Fe4Co3Pd (space group I4/mmm) / r²SCAN (remark: doubtful: it relaxed to a cell whose proportions differ from the given one's by over 8%) / magnetic moment: 2.3 μB per atom
Na6CrFeSi2C2O14 (space group Pm) / PBEsol (remark: not the ground state) / formation energy: -2.0 eV per atom
In2AlPSb2 (space group P3m1), V_P^{0} (next to 4 In), simulation box of 48 atoms / PBEsol / calculated gap between filled and empty levels: 0.000 eV
ruthenium dioxide (RuO2) (space group C2/m), Cl_O (site 1 of 3), 1 out of 24 / SevenNet-l3i5 (machine-learned potential) / substitution energy: 1.7 eV
Al4NP3 (space group Cm), O_N, with 16.7% oxygen / HSE06 / calculated widest gap near the Fermi level: 1.394 eV / calculated gap between filled and empty levels: 0.000 eV
Ba2ThAg2Se5 (space group C2/m) / HISS / electron effective mass: 0.48 electron masses
Hf2RuAl3 (space group P63/mmc) / r²SCAN / volume: 17 Å³ per atom
Zr4PtSi (space group P4/mcc), (101) surface, 4.2 Å slab / HSE06 / calculated band gap: 0.0 eV
Ti4CuNiAl6 (space group P-3m1) / HSE06 (remark: doubtful) / formation energy: -0.5 eV per atom
Si55PC8 (space group Cm) / HSE06 / density of states within about 0.4 eV of the Fermi level: 0.085 states/eV per atom
La6InPb2 (space group P-62m) / vdW-DF-C09 / calculated band gap: 0.0 eV
Ba4TeSe3S4 (space group Cm) / r²SCAN+D3(BJ) / density: 4.632 g/cm³ / mean distance to the nearest neighbour: 2.621 Å / lattice constant a: 8.794 Å / lattice constant b: 8.752 Å / lattice constant c: 9.959 Å / β of the conventional cell: 102.9 °